{"compound": "HfO2(001) (monoclinic, clean surface)", "system": "surface O atom (bonded to 2 Hf, and to Zr of the adsorbate; 0.2 Å above the adsorbate-free surface's top heavy atom) beside intact adsorbed ZrCl4, at a coverage of 0.95/nm²", "method": "r²SCAN+rVV10", "remark": "the surface is metastable, as it has a lower form; partly dissociated, with a bond stretched by over 18%; a bond of the surface opens", "shortest O-Hf bond distance [angstrom]": 2.08, "maximum O–Hf bond length [angstrom]": 2.13, "surface–adsorbate O–Zr bond length [angstrom]": 2.00}